Computed values

| compound | system | method | remark | result |
|---|---|---|---|---|
| 2H-AlN | Al-site Si complexed with a missing N atom, N↑ − N↓ equivalent to 1 μB at q = -1 and 0 μB at q = -2, higher-lying local minimum at q = -1 | DD-r2SCAN | one charge is never the lowest (negative U) | mass-weighted displacement ΔQ between the charge states (-1/-2) 2.60 amu^½ Å; largest displacement of an atom between the charge states (-1/-2) 0.37 Å |
| gas-phase Ir(1,5-cod)Cp + CH3OH ⟶ Ir(CH3O)(1,5-cod) + CpH | cod: 1,5-cyclooctadiene | transition-state theory with Eckart tunneling on ωB97M-V//ωB97X-D3(BJ) | this method missed its lab check on rates | log10 of the reaction probability per collision (100 °C, high-pressure limit) -26.1; log10 of the reaction probability per collision (200 °C, high-pressure limit) -20.4; log10 of the reaction probability per collision (300 °C, high-pressure limit) -17.0; log10 of the reaction probability per collision (400 °C, high-pressure limit) -15.1 |
| pristine Ru(0001) slab | band of the C-H stretch of CH3 bonded to N (the 3rd highest in wavenumber of 3 such; one mode per cell) at the reacting site after the step SiMe3* → SiMe2* + Me* (earlier: SiMe3(NMe2) dissociates at its bond to NMe2), A_cell = 1.0 nm² | GGA-PBEsol | the product may have lower forms | mean length of the stretching bonds 1.131 Å |
| bare bixbyite In2O3(111) | etch step *OH + *OH → *O + H2O(g) (H2O forming from OH and a neighbouring OH; once the site has reacted with 2 HBr), 1.78 nm² cell | rev-vdW-DF2//r2SCAN+rVV10 | not checked against measurements; the initial surface may have a lower form | activation barrier 1.36 eV |